Calculated properties

crystal & symmetry & system & method & remark & result \\
\hline
clean TiN(100) & - & reaction [C2H5O]* + MoOCl4 → Cl* + [C2H5O]MoOCl3 at a full inhibitor layer of ethanol (bound by EtOH → C2H5O* + ½ H2; 6.7 per nm²), in-plane cell area 1.78 nm² & r2SCAN+rVV10 & not checked against measurements; from a constrained structure, not a true saddle & transition-state energy referenced to the reactants at infinite separation 0.11 eV \\
dissociation of Mo(NH)I$_3$* into MoI$_3$* and NH* on Mo/N-terminated β-Mo$_2$N(001) & - & - & RPBE//rev-vdW-DF2 & this method puts whole depositions too far uphill; the program warned about an electronic state & reaction energy for separately adsorbed reactants and products 0.65 eV \\
loss of one Cl atom from adsorbed RhCl(CO)$_2$ to the Rh(111) surface, leaving Rh(CO)$_2$* and Cl*, at an oxygen precoverage of 9.9 atoms per nm² & - & slab cell with a surface area of 1.01 nm² & rev-vdW-DF2 & this method puts whole depositions too far uphill; the layer rearranges into a higher form than its reference, and a lower one may exist; the search may have missed a lower arrangement of the layer & reaction energy for separately adsorbed reactants and products 0.54 eV \\
anion dissociation (SbOF$_3$⁻ → SbF$_3$⁻ + O, gas phase) & - & - & ωB97M-V//ωB97X-D3(BJ) & not checked against measurements; unsure, as CCSD(T) disagrees & dissociation energy at 0 K 3.68 eV \\
gaseous SiFBrI & - & name: bromofluoroiodosilyl radical & binary-encounter-Bethe (BEB) theory on Hartree-Fock orbitals with an ωB97M-V threshold & not checked against measurements & total electron impact ionisation cross-section at 70 eV 12.2 Å²; total electron impact ionisation cross-section at 100 eV 11.5 Å²; total electron impact ionisation cross-section at 200 eV 8.74 Å²; total electron impact ionisation cross-section at 500 eV 4.99 Å²; total electron impact ionisation cross-section at 1000 eV 2.99 Å² \\
diamond cubic Si & Fd$\bar{3}$m & Zn-As pair (Zn$_\text{Si}$–As$_\text{Si}$), charge 0, spin 1/2, about Cs symmetry, nucleus: Si with 4 Si at 2.36 to 2.37 Å, 3.83 Å from the atom with the most spin, mean of 2 alike & r2SCAN on HSE06 geometries & - & net spin within the atom's Voronoi cell 0.029 electrons \\
gas-phase reaction In(dmp) → In + dmp & - & dmp: 3-dimethylaminopropyl & a collision-limit estimate on ωB97M-V//PBE0-D3(BJ) & not checked against measurements; spin-orbit coupling is treated only roughly & log10 of an upper bound on the high-pressure rate constant in s⁻¹ at 200 °C -9.3; log10 of an upper bound on the high-pressure rate constant in s⁻¹ at 300 °C -4.6; log10 of an upper bound on the high-pressure rate constant in s⁻¹ at 400 °C -1.4 \\
an N vacancy in a stack of amorphous HfO2 between TaN(001) electrodes with 4.8 more O per nm² & - & 4.4 Å inside the electrode from interface 1, at a site bonded to 6 Ta, 8.0×10¹³ per cm² & PBEsol & one site in one model; only its sign was checked against measurements & electron injection barrier shift (positive = EWF increase) -0.02 eV \\
h-BN & - & interstitial Mg atom (Mg$_\text{i}$) & DD-RSH-CAM & a lower state may be missing; the carriers may be the host's own; a further charge may be stable; this method missed its lab check & highest stable charge state 2 e; lowest thermodynamically stable charge state 0.00 e \\
Sn-doped puckered GeSe monolayer, Sn on the Ge sublattice, free-standing & - & - & rev-vdW-DF2 & a lower bound, as the guest's own compounds aren't counted; not checked against measurements & defect formation energy in the neutral charge state, Ge-rich limit, α-Sn reference -0.35 eV; defect formation energy in the neutral charge state, Se-rich limit, α-Sn reference -0.64 eV \\
the reaction Pt(CH3)2(cod)(g) + SiH4(g) → PtSi(s) + 2 CH2CHCCH(g) + 4 H2(g) + 2 CH3(g) & - & cod: 1,5-cyclooctadiene & ωB97M(2) with measured sublimation enthalpies and rev-vdW-DF2's formation energy of the solid & the same calculation in ωB97M-V missed its lab check & ΔH$_{rxn}$(298 K) 6.60 eV \\
gaseous tetrakis(tert-butoxo)zirconium (Zr(OtBu)4) & - & C atom (bonded to O and 3 C; one of 4 alike), single molecule in vacuum & r2SCAN+rVV10 & - & r(C-O) 1.41 Å; C-C bond distance 1.53 Å \\
bare (0001) face of ruthenium & - & reaction HfCp(NMe2)3 → C11H22HfN3* + H* (by C-H scission; HfCp(NMe2)3 = (cyclopentadienyl)tris(dimethylamido)hafnium) at a full inhibitor layer of 3-hexyne (bound by hexyne → C6H9* + ½ H2; 3.2 per nm²), supercell area 1.57 nm², p$_{gas}$ = 10 Pa & transition-state theory on r2SCAN+rVV10 & not checked against measurements; a product has no bond to the surface, and might desorb; with estimated vibrations & log10 of the reverse rate constant in s⁻¹ at 250 °C 7.1 \\
TaSi$_2$ & P6$_2$22 & substitutional Co impurity at the Ta site (Co$_\text{Ta}$) & r2SCAN & it's magnetic in only some functionals & relaxation volume in a 243-site supercell -6.2 Å3; nearest defect atom–Si distance 2.53 Å; QTAIM charge of the Co defect atom 0.03 e; Co defect site moment along the supercell's total magnetic moment 1.11 Bohr magnetons \\
amorphous gallium-zinc oxide (5:1 Ga:Zn) & - & Zn atom (bonded to 4 O; to 5 O without the defect; 2.54 Å from the defect) at an O vacancy (charge +2; the missing O was bonded to 2 Ga and 2 Zn; nearest metals Ga at 2.2 Å, Ga at 2.4 Å, Zn at 2.5 Å, Zn at 2.7 Å and Ga at 3.0 Å) & HSE06 on r2SCAN geometries & such values missed their lab check; a learned potential made the glass; includes a lasting rearrangement of the glass; the sign means little, as η is near 1 & zinc-67 quadrupolar coupling C_Q 16.9 MHz \\
MnCl$_2$(10$\bar{1}$4) surface & - & reaction Mn* + 2 Cl* + 2 NH3(g) → Mn vacancy + MnCl2(NH3)2(g) at a top Mn atom (originally bonded to 5 Cl), 1.58 nm² slab cell & HSE06-D3(BJ)//r2SCAN+rVV10 & not checked against measurements & energy of the overall reaction per atom removed 1.03 eV \\
Sn–O bond cleavage in Sn(OH)$_3$-OSn(OH)$_3$ (a cluster model of SnO$_2$) by HF in aqueous solution & - & +4 explicit H₂O, c(etchant) = 1 mol/L, metal first coordinates the entering group, alternative to the most favorable path found & PBE0-D3(BJ)/SMD//B3LYP-D4 & this method missed its lab check; the metal has fewer neighbors than in many solids, so may react far more easily than its film; the metal may hold too few waters; ωB97M-V's barriers on metals are below measured ones; forms with a further bridge, which can be much lower, were left out & effective activation Gibbs energy at 25 °C (maximum rise above the lowest preceding minimum, reactants included) 56.5 kJ/mol \\
O-site N dopant in a-InGaZnO$_4$ & - & oxygen site, original nearest neighbors: Ga 1.83 Å, In 2.11 Å, In 2.18 Å, In 2.27 Å & r2SCAN & a learned potential made the glass; not checked against measurements, and a related check on crystals missed; a single hole may be bound too weakly; one site in one model & correlation energy U -0.25 eV \\
5-layer WS$_2$ slab with the stacking sequence AbA-BcB-AbA-BaB-AbA & - & stacking listed bottom to top, anions in uppercase & rev-vdW-DF2 & not checked against measurements & interlayer distance between the facing atomic planes of layers 1 and 2 from the bottom 3.051 Å; interlayer distance between the facing atomic planes of layers 2 and 3 from the bottom 3.050 Å; interlayer distance between the facing atomic planes of layers 3 and 4 from the bottom 3.056 Å; interlayer distance between the facing atomic planes of layers 4 and 5 from the bottom 3.056 Å \\
sublimation Al2(C2H7N2)2(Me)4(s) → Al2(C2H7N2)2(Me)4(g) (C2H7N2 has SMILES CN(C)[NH-]) & - & hypothetical molecular solid isotypic with the gallium analogue, P$\bar{1}$, Z(primitive) = 1 & r2SCAN+rVV10//rev-vdW-DF2 & the same calculation in rev-vdW-DF2 missed its lab check on differences between like compounds & sublimation energy excluding zero-point and thermal contributions 109.6 kJ/mol; ΔH$_{sub}$(298 K) 103.9 kJ/mol \\
a free-standing (100) film of 8 cation layers cut from tetragonal (P42/nmc) Hf0.5Zr0.5O2 & - & indexed on a 3.6 × 3.6 × 5.2 Å cell, Hf and Zr in alternate planes, 2×1 cell, bare & r2SCAN+rVV10 & not checked against measurements; it may have no barrier to the lower form; only metastable & interlayer spacing between cation layers 1 and 2 (numbered from the surface with the higher vacuum level) 1.611 Å; interlayer spacing between cation layers 2 and 3 (numbered from the surface with the higher vacuum level) 1.932 Å; interlayer spacing between cation layers 3 and 4 (numbered from the surface with the higher vacuum level) 1.770 Å; interlayer spacing between cation layers 4 and 5 (numbered from the surface with the higher vacuum level) 1.846 Å; interlayer spacing between cation layers 5 and 6 (numbered from the surface with the higher vacuum level) 1.762 Å; interlayer spacing between cation layers 6 and 7 (numbered from the surface with the higher vacuum level) 1.937 Å \\
reaction Ru(Me-amd)2(CO)2(g) + 6 Al(CH3CH(CH2)CH3)3(g) → RuAl6(s) + 6 CH3CH(CH3)CH3(g) + 25/2 CH3C(CH2)CH3(g) + 2 CH3CHNCH3(g) + 2 CO(g) + 2 NH3(g) & - & Me-amd: N,N'-dimethylacetamidinate & CCSD(T) with measured sublimation enthalpies and rev-vdW-DF2's formation energy of the solid & - & ΔH$_{rxn}$(298 K) 1.73 eV \\
aqueous half-reaction [Sb(OH)5(H2O)] + 2 H⁺ + 2 e⁻ ⇌ [Sb(OH)3] + 3 H2O & - & - & DLPNO-CCSD(T)/CBS//B3LYP-D4 plus ωB97M-V/SMD solvation with no outer waters & the same calculation in ωB97M-V/SMD missed its lab check; the method's mean absolute error on like measurements is 0.29 V & standard-state reduction potential referenced to SHE 0.82 V \\
F on O's site in amorphous In-Ga-Zn oxide (In:Ga:Zn = 2:2:1) & - & at an O site originally bonded to In at 2.12 Å, Zn at 2.13 Å, In at 2.19 Å, In at 2.25 Å, Fermi level at the conduction band minimum, against ½F2 and ½O2 & HSE06 (relaxed in HSE06) & a learned potential made the glass; not checked against measurements; one site in one model; includes a lasting rearrangement of the glass & E^f (q = -1) 0.38 eV \\